- (100)-oriented Ti₈Si surface [No. 139], 8.6 Å thick: WC mean density of states in a window of roughly ±0.2 eV centred on E_F 1.311 states/eV per atom
- ScHfGe4 [Amm2], (010) surface, 11.4 Å film: HSE mean density of states in a window of roughly ±0.2 eV centred on E_F 0.379 states/eV per atom
- LaAgAl4Ge2 [R-3m]: GGA-PBEsol mean density of states in a window of roughly ±0.2 eV centred on E_F 0.240 states/eV per atom, shear modulus (VRH average) 42.63 GPa, modulus of elasticity (Hill average) 108.9 GPa, C11 146.0 GPa, C12 51.99 GPa, C13 48.92 GPa
- (10-10)-oriented Ti₆In₂N surface [No. 164], 20.4 Å thick: r²SCAN mean density of states in a window of roughly ±0.2 eV centred on E_F 1.197 states/eV per atom